DFT results

r2SCAN meta-GGA run on Ti3B4 (space group Immm, orthorhombic) finished: current spin polarisation (positive for majority spin) = 0.00 %, lowest plasma frequency ωp along any direction = 3.21 eV, highest Drude plasma frequency along any direction = 5.17 eV, ρλ product = 14.2 10⁻¹⁶ Ω m², resistivity–mean free path product along the most favorable axis = 8.6 10⁻¹⁶ Ω m², resistivity scaling figure of merit ρ0 × λ (worst axis) = 21.4 10⁻¹⁶ Ω m²
r2SCAN meta-GGA run on Si2Se (space group Ama2, orthorhombic) finished: modulus of elasticity in shear = 40 GPa, modulus of elasticity in tension = 99 GPa
r2SCAN+rVV10 run on InSCl (space group P21/c) finished: formation enthalpy = -1.08 eV/atom
Boltzmann equation in PET-OMat, on a structure that the potential relaxed and DFT didn't run on CuMn4GaS8 (space group F-43m, cubic), temperature: 300 finished: average lattice thermal conductivity at room temperature from the Boltzmann transport equation with a machine-learned potential = 9.50 W/(m·K), κph at room temperature along the most thermally conductive direction, from the BTE using a machine learning potential (MLP) = 9.50 W/(m·K), Boltzmann-transport lattice thermal conductivity κl along the poorest-conducting direction at room temperature from a machine-learned force field = 9.50 W/(m·K), ratio of maximum to minimum directional lattice thermal conductivity at room temperature from the Boltzmann transport equation with a machine learning interatomic potential = 1.00, average isotopically pure lattice thermal conductivity at room temperature (BTE, machine-learning potential) = 9.54 W/(m·K), mean relative phonon linewidth at room temperature (BTE, machine-learning potential) = 1.10 %
r2SCAN meta-GGA run on Rb2AuI4 (space group P4/mmm) finished: V/N = 46.8 Å³/atom
r2SCAN meta-GGA run on LaNi2P2 (space group I4/mmm, tetragonal) finished: net magnetization = 0.00 Bohr magnetons per atom
r2SCAN+rVV10 run on Mg3Te2Se (space group Cmc21, orthorhombic) finished: formation enthalpy = -1.16 eV/atom
HSE06 hybrid DFT run on Sn2Te3 (space group Pnma, orthorhombic) finished: net magnetization = 0.00 Bohr magnetons per atom